DFT results

[RPBE//r2SCAN+rVV10] clean Si(001)-2×1, reaction SiH4(g) → SiH3* + H* (dissociative adsorption) at facing atoms of two dimer rows (bare Si and bare Si), 2.36 nm² cell (remark: not checked against measurements; a state with two lone dangling bonds may have a lower, spin-polarized form): reaction energy relative to the separated reactants = -1.29 eV
[rev-vdW-DF2] elementary step Pt(CH3)2(CO)2* → Pt(CH2)(CH3)(CO)2* + H* on the Si-terminated (011) surface of PtSi (axes b < a < c) (remark: this method puts whole depositions too far uphill): energy change of the surface reaction, each species adsorbed on its own = -0.87 eV
[optB88-vdW//rev-vdW-DF2] reaction acac* + HI* → Hacac* + I* on Ir(111), Hacac: acetylacetone (enol), acac: acetylacetonate (remark: not checked against measurements): energy change of the surface reaction, each species adsorbed on its own = -1.60 eV
[rev-vdW-DF2//r2SCAN+rVV10] amorphous Si3N4 with 4.3 NH2 and 4.3 NH per nm², reaction N-H* + MoCl5 → N-MoCl4* + HCl, 1.16 nm² cell (remark: not checked against measurements; its edge-sharing tetrahedra may be unusually reactive; one patch of a glass that a learned potential made; the slab has a lower form): overall energy change of reaction from isolated reactants to isolated products = -0.55 eV, net reaction energy with reactants and products at infinite separation and the surface annealed = -0.73 eV